Relaxed structures from a DFT study of interstitial Be at the As core of the 30° Shockley partial in GaAs (F-43m)

They can include metastable forms and reference structures, such as a clean host or a free molecule. Learned potentials proposed many of the starting structures, and made any amorphous part.

The defect in the dipole's cell (As288BeGa288, charge -1, net moment 1 μB), relaxed in r2SCAN:
577
Lattice="21.4436 -19.6645 0.9696 20.3312 19.6645 -0.8532 0 0 16.0337" pbc="T T T"
As 12.497 9.402 -0.36
Ga 28.729 10.237 -0.28
As 17.195 6.13 -0.184
Ga 19.514 6.941 -0.15
Ga 26.46 6.942 -0.202
As 19.492 9.395 -0.161
As 26.432 9.394 -0.204
Ga 14.83 10.212 -0.233
Ga 21.808 10.211 -0.154
As 14.857 12.674 -0.204
As 21.916 2.853 -0.072
Ga 17.25 3.676 -0.12
Ga 24.22 3.673 -0.097
As 24.155 6.125 -0.15
As 21.813 12.666 -0.117
Ga 17.188 13.487 -0.129
Ga 24.124 13.487 -0.142
As 24.155 15.941 -0.066
Ga 22.03 0.401 0.044
As 17.252 15.943 -0.042
Ga 19.582 16.777 -0.013
Ga 15.144 0.394 0.051
Ga 26.862 -2.858 0.237
Ga 12.975 -2.849 0.271
As 29.297 -6.938 0.402
As 31.644 -3.585 0.396
Ga 10.732 -6.261 0.479
Ga 31.626 -6.068 0.496
As 10.754 -3.852 0.502
As 8.4 -6.994 0.607
Ga 6.123 -2.88 0.744
Ga 34.001 -2.807 0.864
As 6.214 -0.416 0.902
Ga 3.958 0.43 0.97
As 41.212 -0.423 1.108
Ga 38.928 0.414 1.166
As 4.232 2.88 1.211
As 34.163 -0.364 1.283
Ga 6.598 3.673 1.28
As 6.645 6.136 1.374
Ga 34.49 3.749 1.51
As 34.529 6.191 1.541
Ga 8.994 6.916 1.547
Ga 11.331 10.251 1.616
As 11.423 2.797 1.68
As 32.191 2.997 1.678
As 13.69 6.125 1.72
Ga 29.91 7.001 1.675
As 29.895 9.44 1.699
Ga 13.735 3.663 1.79
As 27.624 6.137 1.794
Ga 16.015 6.942 1.805
As 16.003 9.401 1.786
As 22.964 9.391 1.846
Ga 18.327 10.213 1.84
Ga 25.273 10.206 1.81
As 25.268 12.655 1.844
As 9.539 -0.61 1.909
As 18.433 2.857 1.906
As 25.384 2.857 1.912
Ga 20.744 3.671 1.919
Ga 27.68 3.681 1.852
As 20.681 6.124 1.862
Ga 22.993 6.938 1.855
As 18.343 12.67 1.878
Ga 20.663 13.49 1.898
As 23.221 -0.419 2.049
As 30.043 -0.408 1.956
Ga 11.74 0.366 2.029
Ga 25.52 0.403 2.01
As 20.714 15.945 1.982
Ga 23.032 16.78 1.964
As 16.278 -0.415 2.09
Ga 18.57 0.408 2.056
As 18.73 -16.787 2.213
Ga 21.043 -15.957 2.182
As 21.045 -3.685 2.19
Ga 16.406 -2.865 2.211
Ga 23.357 -2.87 2.192
As 21.109 -13.501 2.256
Ga 16.501 -12.666 2.315
Ga 23.431 -12.684 2.267
As 16.505 -10.217 2.337
As 23.453 -10.227 2.293
Ga 18.814 -9.403 2.293
Ga 25.779 -9.415 2.336
As 18.792 -6.952 2.275
As 25.77 -6.957 2.308
Ga 14.158 -6.141 2.342
Ga 21.103 -6.137 2.259
As 14.113 -3.689 2.28
As 28.054 -3.679 2.285
Ga 30.374 -2.821 2.322
Ga 28.096 -6.136 2.379
Ga 32.17 0.656 2.378
As 30.455 -10.267 2.481
Ga 11.881 -9.437 2.464
As 11.87 -6.999 2.489
As 32.795 -6.935 2.536
Ga 9.553 -2.967 2.456
Ga 7.239 -6.192 2.63
As 7.256 -3.756 2.694
Ga 35.137 -6.15 2.759
As 35.191 -3.692 2.846
Ga 37.547 -2.889 2.942
Ga 7.531 0.398 2.869
As 2.838 -0.419 2.969
Ga 0.555 0.421 3.034
As 37.787 -0.436 3.153
Ga 35.506 0.367 3.25
As 7.796 2.834 3.287
As 35.617 2.857 3.464
Ga 10.174 3.588 3.603
As 10.168 6.074 3.591
Ga 33.381 6.996 3.565
As 12.498 9.407 3.649
Ga 31.085 3.85 3.693
As 31.052 6.265 3.683
Ga 12.495 6.93 3.696
Ga 28.739 10.228 3.725
As 14.933 2.852 3.838
As 28.842 2.863 3.844
As 17.193 6.127 3.825
Ga 26.466 6.95 3.804
As 19.492 9.395 3.846
As 26.435 9.4 3.803
Ga 14.829 10.221 3.777
As 14.85 12.684 3.808
As 21.917 2.854 3.933
Ga 17.252 3.671 3.891
Ga 24.219 3.671 3.91
As 24.161 6.126 3.857
Ga 19.513 6.939 3.859
Ga 21.809 10.212 3.855
As 21.819 12.668 3.89
Ga 17.182 13.49 3.885
Ga 24.132 13.49 3.864
As 24.177 15.947 3.939
Ga 22.055 0.403 4.041
Ga 28.914 0.382 3.981
As 17.237 15.946 3.978
Ga 19.567 16.778 4
As 12.785 -0.435 4.133
As 19.761 -0.415 4.058
As 26.629 -0.422 4.058
Ga 15.084 0.404 4.072
As 22.188 -16.782 4.178
Ga 17.579 -15.962 4.236
Ga 24.521 -15.955 4.189
As 17.577 -3.688 4.213
As 24.533 -3.692 4.221
Ga 19.877 -2.866 4.183
As 17.642 -13.503 4.303
As 24.59 -13.498 4.272
Ga 19.953 -12.682 4.268
Ga 26.926 -12.69 4.336
As 19.969 -10.226 4.295
Ga 22.286 -9.41 4.293
As 15.327 -6.955 4.335
As 22.269 -6.956 4.272
Ga 17.631 -6.138 4.279
Ga 24.589 -6.145 4.297
Ga 12.947 -2.88 4.284
Ga 26.851 -2.867 4.254
As 13.05 -10.233 4.442
As 26.955 -10.226 4.354
Ga 15.35 -9.403 4.351
As 29.302 -6.937 4.409
As 31.66 -3.583 4.401
Ga 29.291 -9.413 4.459
Ga 10.69 -6.159 4.489
Ga 31.631 -6.067 4.502
As 10.661 -3.705 4.496
As 8.393 -6.993 4.613
Ga 6.163 -2.894 4.738
Ga 34.041 -2.845 4.857
As 6.348 -0.432 4.866
Ga 32.254 0.651 4.863
Ga 4.054 0.421 4.956
As 41.158 -0.421 5.132
Ga 38.87 0.415 5.206
As 4.247 2.878 5.213
As 34.376 -0.431 5.279
Ga 6.603 3.679 5.278
As 6.649 6.141 5.376
Ga 34.511 3.754 5.488
As 34.537 6.195 5.546
As 32.229 2.977 5.641
Ga 8.993 6.926 5.559
Ga 11.331 10.255 5.626
As 11.396 2.796 5.695
As 13.683 6.116 5.731
Ga 29.905 7.009 5.715
As 29.893 9.444 5.721
Ga 13.727 3.651 5.805
Ga 27.671 3.685 5.831
As 27.619 6.14 5.802
Ga 16.011 6.937 5.813
As 16.001 9.397 5.792
Ga 18.327 10.209 5.848
Ga 25.273 10.203 5.819
As 18.44 2.858 5.914
As 25.376 2.856 5.921
Ga 20.748 3.671 5.927
As 20.684 6.124 5.87
Ga 22.995 6.937 5.861
As 22.964 9.39 5.854
As 18.345 12.666 5.883
As 25.265 12.653 5.855
Ga 20.665 13.488 5.902
As 30.243 -0.351 5.95
Ga 18.594 0.408 6.043
Ga 25.482 0.402 6.047
As 20.718 15.944 5.982
Ga 23.035 16.782 5.961
As 16.307 -0.419 6.063
As 23.192 -0.422 6.074
Ga 11.599 0.373 6.141
As 18.718 -16.785 6.225
Ga 21.036 -15.956 6.192
As 21.041 -3.686 6.203
Ga 16.411 -2.87 6.207
Ga 23.351 -2.872 6.204
As 21.106 -13.5 6.265
Ga 16.506 -12.661 6.321
Ga 23.428 -12.679 6.275
As 16.505 -10.212 6.348
As 23.455 -10.222 6.301
Ga 18.815 -9.402 6.304
Ga 25.783 -9.409 6.346
As 18.79 -6.951 6.287
As 25.779 -6.949 6.316
Ga 14.164 -6.154 6.345
Ga 21.101 -6.138 6.27
As 14.12 -3.705 6.278
As 28.078 -3.661 6.29
Ga 30.403 -2.784 6.321
Ga 28.109 -6.124 6.386
As 30.455 -10.26 6.492
Ga 11.881 -9.439 6.452
As 11.87 -7.002 6.452
As 32.792 -6.932 6.548
Ga 7.237 -6.199 6.64
Ga 9.536 -2.965 6.571
As 7.242 -3.762 6.72
Ga 35.132 -6.147 6.779
As 35.177 -3.687 6.882
As 2.855 -0.415 6.933
Ga 7.409 0.417 6.936
Ga 37.528 -2.877 6.962
Ga 0.572 0.422 7.007
As 9.576 -0.603 7.112
As 37.706 -0.417 7.205
Ga 35.411 0.445 7.337
As 7.767 2.846 7.3
As 35.601 2.903 7.484
Ga 10.157 3.59 7.623
As 10.161 6.075 7.604
Ga 33.376 6.992 7.571
Ga 31.086 3.731 7.679
As 31.072 6.183 7.682
Ga 12.492 6.93 7.707
As 12.497 9.406 7.657
Ga 28.728 10.232 7.736
As 14.945 2.849 7.846
As 28.814 2.886 7.842
As 17.196 6.131 7.833
Ga 26.46 6.94 7.815
As 26.431 9.392 7.812
Ga 14.831 10.215 7.785
As 14.857 12.676 7.814
Ga 28.999 0.441 7.914
As 21.915 2.852 7.945
Ga 17.257 3.678 7.896
Ga 24.219 3.672 7.92
As 24.154 6.124 7.867
Ga 19.516 6.941 7.867
As 19.492 9.396 7.856
Ga 21.808 10.21 7.863
As 21.811 12.665 7.9
Ga 17.189 13.488 7.889
Ga 24.122 13.484 7.872
As 24.151 15.939 7.949
As 26.7 -0.41 8.034
As 17.251 15.944 7.975
Ga 19.582 16.778 8.004
As 12.926 -0.451 8.097
As 19.728 -0.415 8.082
Ga 15.182 0.404 8.063
Ga 22.027 0.4 8.063
As 22.193 -16.782 8.18
Ga 24.525 -15.955 8.191
As 17.565 -3.684 8.225
As 24.543 -3.685 8.226
Ga 19.868 -2.866 8.194
Ga 17.58 -15.956 8.25
As 17.641 -13.498 8.313
As 24.591 -13.499 8.276
Ga 19.953 -12.681 8.278
Ga 26.928 -12.695 8.343
As 19.972 -10.225 8.303
Ga 22.289 -9.408 8.302
As 22.275 -6.953 8.28
Ga 17.623 -6.137 8.29
Ga 24.595 -6.14 8.304
Ga 12.982 -2.902 8.293
Ga 26.862 -2.859 8.254
As 26.955 -10.23 8.363
Ga 15.342 -9.405 8.363
As 15.316 -6.954 8.352
As 29.298 -6.939 8.421
As 31.645 -3.585 8.414
As 13.035 -10.225 8.45
Ga 29.29 -9.415 8.472
Ga 10.729 -6.27 8.493
Ga 31.626 -6.068 8.514
As 10.742 -3.859 8.476
As 8.397 -6.999 8.621
Ga 6.12 -2.89 8.744
Ga 34.001 -2.806 8.881
As 6.175 -0.418 8.881
Ga 3.927 0.437 8.986
As 41.211 -0.423 9.125
Ga 38.927 0.414 9.183
As 4.228 2.883 9.228
As 34.164 -0.364 9.3
Ga 6.594 3.681 9.295
As 6.643 6.141 9.393
Ga 34.491 3.749 9.527
As 34.529 6.19 9.558
Ga 8.994 6.913 9.58
Ga 11.331 10.25 9.637
As 11.423 2.81 9.703
As 32.191 2.997 9.695
As 13.69 6.129 9.739
Ga 29.911 7 9.693
As 29.895 9.439 9.716
Ga 13.741 3.669 9.809
As 27.624 6.137 9.811
Ga 16.017 6.943 9.822
As 16.003 9.401 9.803
Ga 25.273 10.204 9.826
As 18.433 2.857 9.925
As 25.384 2.857 9.929
Ga 20.744 3.67 9.936
Ga 27.68 3.681 9.869
As 20.681 6.124 9.88
Ga 22.993 6.937 9.872
As 22.964 9.39 9.863
Ga 18.328 10.213 9.858
As 18.343 12.67 9.895
As 25.266 12.655 9.859
Ga 20.663 13.489 9.915
As 9.555 -0.596 9.987
As 30.043 -0.407 9.973
Ga 25.52 0.403 10.027
As 20.713 15.945 9.999
Ga 23.031 16.779 9.98
As 16.271 -0.415 10.121
As 23.221 -0.419 10.066
Ga 11.811 0.4 10.084
Ga 18.57 0.408 10.081
As 18.729 -16.787 10.23
Ga 21.043 -15.956 10.198
As 21.046 -3.685 10.207
Ga 16.409 -2.867 10.229
Ga 23.357 -2.87 10.209
As 21.109 -13.501 10.273
Ga 16.501 -12.667 10.332
Ga 23.43 -12.683 10.284
As 23.453 -10.227 10.309
Ga 18.815 -9.404 10.31
As 18.793 -6.952 10.291
As 25.771 -6.957 10.326
Ga 21.104 -6.137 10.275
As 14.115 -3.691 10.314
As 28.054 -3.679 10.302
Ga 30.374 -2.821 10.339
As 16.506 -10.217 10.354
Ga 25.779 -9.415 10.355
Ga 14.161 -6.144 10.369
Ga 28.097 -6.136 10.397
Ga 9.555 -3.034 10.446
Ga 32.17 0.656 10.396
As 30.455 -10.269 10.505
Ga 11.882 -9.44 10.482
As 11.87 -6.999 10.505
As 32.795 -6.936 10.554
Ga 7.237 -6.198 10.642
As 7.245 -3.755 10.707
Ga 35.137 -6.151 10.777
Ga 7.423 0.431 10.837
As 35.191 -3.692 10.863
Ga 37.548 -2.89 10.959
As 2.831 -0.42 10.991
Ga 0.548 0.421 11.053
As 37.788 -0.436 11.171
Ga 35.507 0.366 11.267
As 7.802 2.838 11.3
As 35.618 2.856 11.481
As 10.169 6.046 11.618
Ga 33.381 6.995 11.582
Ga 10.21 3.548 11.681
Ga 31.085 3.85 11.71
As 31.052 6.265 11.701
Ga 12.491 6.921 11.722
As 12.496 9.4 11.668
Ga 28.739 10.227 11.743
As 17.191 6.126 11.843
Ga 26.466 6.95 11.821
As 26.434 9.401 11.82
Ga 14.827 10.217 11.796
As 14.849 12.681 11.825
As 14.928 2.861 11.862
As 28.843 2.863 11.861
Ga 17.253 3.672 11.91
Ga 24.22 3.672 11.927
As 24.161 6.126 11.874
Ga 19.512 6.939 11.877
As 19.492 9.394 11.864
Ga 21.809 10.211 11.872
As 21.819 12.668 11.907
Ga 17.181 13.488 11.902
Ga 24.133 13.489 11.882
Ga 28.914 0.382 11.998
As 21.918 2.854 11.951
As 17.237 15.945 11.996
As 24.177 15.946 11.956
Ga 19.567 16.777 12.018
As 19.763 -0.416 12.079
As 26.63 -0.422 12.074
Ga 15.093 0.423 12.112
Ga 22.057 0.403 12.058
As 22.186 -16.782 12.195
Ga 24.518 -15.954 12.208
As 17.578 -3.687 12.232
As 24.534 -3.692 12.238
Ga 19.878 -2.867 12.2
Ga 17.579 -15.962 12.252
As 17.642 -13.503 12.319
As 24.588 -13.498 12.29
Ga 19.953 -12.683 12.285
As 19.969 -10.226 12.312
Ga 22.286 -9.411 12.31
As 22.269 -6.956 12.289
Ga 17.634 -6.138 12.296
Ga 24.59 -6.145 12.314
Ga 26.851 -2.866 12.271
Ga 12.961 -2.848 12.313
As 12.744 -0.384 12.277
Ga 26.925 -12.691 12.358
As 26.955 -10.227 12.373
Ga 15.351 -9.406 12.369
As 15.33 -6.958 12.357
As 29.301 -6.937 12.427
As 31.66 -3.584 12.418
As 13.051 -10.234 12.459
Ga 29.291 -9.413 12.479
Ga 10.69 -6.184 12.511
Ga 31.631 -6.068 12.519
As 10.67 -3.71 12.523
Ga 9.934 -0.598 12.544
As 8.388 -6.991 12.631
Ga 6.161 -2.893 12.758
Ga 34.041 -2.845 12.874
As 6.343 -0.429 12.888
Ga 32.255 0.651 12.88
Ga 4.043 0.423 12.978
As 41.158 -0.422 13.153
Ga 38.87 0.415 13.225
As 4.245 2.878 13.23
As 34.377 -0.431 13.296
Ga 6.603 3.669 13.3
As 6.651 6.134 13.394
Ga 34.512 3.754 13.504
As 34.538 6.194 13.563
Ga 8.998 6.917 13.579
Ga 11.33 10.252 13.643
As 11.406 2.636 13.735
As 32.229 2.976 13.658
Ga 29.905 7.01 13.732
As 29.893 9.446 13.738
Ga 13.684 3.62 13.83
Ga 27.672 3.685 13.847
As 13.673 6.094 13.751
As 27.619 6.141 13.819
Ga 16.001 6.925 13.831
As 15.997 9.388 13.809
Ga 25.275 10.206 13.837
As 18.439 2.859 13.933
As 25.377 2.857 13.937
Ga 20.748 3.672 13.944
As 20.684 6.125 13.887
Ga 22.996 6.938 13.878
As 22.966 9.392 13.871
Ga 18.323 10.205 13.865
As 18.344 12.663 13.9
As 25.268 12.657 13.873
Ga 20.665 13.487 13.92
As 30.243 -0.351 13.967
As 20.72 15.943 13.999
Ga 23.037 16.781 13.982
As 16.305 -0.417 14.094
As 23.195 -0.422 14.09
Ga 18.593 0.409 14.061
Ga 25.483 0.403 14.064
As 18.718 -16.786 14.243
Ga 21.036 -15.956 14.211
As 21.042 -3.686 14.22
Ga 16.409 -2.869 14.224
Ga 23.352 -2.872 14.221
As 21.105 -13.5 14.283
Ga 16.507 -12.663 14.338
Ga 23.427 -12.679 14.294
As 23.454 -10.222 14.318
Ga 18.815 -9.402 14.321
As 18.791 -6.951 14.304
As 25.779 -6.949 14.334
Ga 21.102 -6.138 14.287
As 14.118 -3.699 14.304
As 28.077 -3.66 14.307
Ga 30.402 -2.784 14.337
Be 11.7 0.4 14.261
As 16.507 -10.214 14.365
Ga 25.782 -9.409 14.364
Ga 14.167 -6.148 14.363
Ga 28.108 -6.123 14.403
As 30.455 -10.266 14.508
Ga 11.882 -9.441 14.469
As 11.874 -7.002 14.475
As 32.792 -6.935 14.565
Ga 9.543 -2.985 14.64
Ga 7.24 -6.193 14.663
As 7.24 -3.751 14.744
Ga 35.131 -6.148 14.796
As 35.176 -3.689 14.898
Ga 37.527 -2.877 14.979
As 2.861 -0.418 14.959
Ga 0.577 0.421 15.027
Ga 7.419 0.409 14.975
As 9.668 -0.548 15.078
As 37.705 -0.417 15.222
As 7.777 2.842 15.317
Ga 35.411 0.445 15.354
As 35.601 2.903 15.501
Ga 10.186 3.561 15.616
As 10.166 6.055 15.614
Ga 33.376 6.992 15.588
Ga 31.086 3.731 15.695
As 31.072 6.183 15.698
Ga 12.489 6.926 15.721
Ga 28.999 0.441 15.931
As 14.943 2.844 15.861
As 28.814 2.886 15.859
As 12.875 -0.408 16.046
As 19.733 -0.415 16.095
As 26.7 -0.41 16.051
As 22.194 -16.782 16.198
Ga 24.526 -15.956 16.212
As 17.565 -3.684 16.242
As 24.543 -3.684 16.243
Ga 19.867 -2.867 16.21
Ga 17.58 -15.957 16.268
As 17.641 -13.499 16.33
As 24.592 -13.5 16.293
Ga 19.953 -12.681 16.296
As 19.972 -10.225 16.32
Ga 22.288 -9.408 16.319
As 22.275 -6.953 16.297
Ga 17.623 -6.136 16.306
Ga 24.595 -6.14 16.321
Ga 26.929 -12.698 16.36
As 26.955 -10.232 16.379
Ga 15.342 -9.407 16.378
As 15.318 -6.956 16.366
As 13.036 -10.226 16.468
Ga 29.29 -9.414 16.485
